formula & symmetry & theory & remark & alloy formation enthalpy from the P21/m parent compounds Ag$_2$CO$_3$ and Ag$_2$CS$_3$ [meV atom⁻¹] \\
\hline
monoclinic Ag$_4$C$_2$SO$_5$ & #6 & r2SCAN & doubtful: the cell and its end members may not have kept one structure & 2.355 \\